Crystal; Symmetry; Method; ωp [eV]; Root mean square (RMS) electron velocity on the Fermi surface [×10⁵ m/s]; Figure of merit ρ0λ [×10⁻¹⁶ Ω m²]; ωp,min [eV]; Maximum plasma frequency [eV]; Product of bulk resistivity and mean free path (ρ0λ) along the optimal axis [×10⁻¹⁶ Ω m²]
MoCu5; P4/mmm; r²SCAN; 6.42; 6.52; 8.74; 5.19; 6.95; 7.53